First-principles data

Ca3Ag2 (Immm); DFT (PBEsol); incompressibility: 34 GPa
LiScAlBiO₆ (No. 146), +3% strain along the [11̄00] axis, no transverse cell relaxation; DD-r²SCANH; calculated band-gap energy: 3.34 eV